Simulation summary

Q: What does r2SCAN+rVV10 give for the etch step (*O)3Si(OCH3) + HF(g) → (*O)2SiF(OCH3) + *OH (HF breaking the Si-O back bond) on hydroxylated (101) face of α-cristobalite (SiO2) bearing 4.9 Q³ silanols per nm² (1.63 nm² cell)?
A: The Si-F distance at the transition state (a bond that the reaction forms) is 1.93 Å, the O-H distance at the transition state (a bond that the reaction forms) is 1.11 Å, the scissile F–H bond length in the transition structure is 1.27 Å, the scissile Si–O bond length in the transition structure is 1.78 Å and the lower bound on the magnitude of the TS imaginary frequency is 512 1/cm.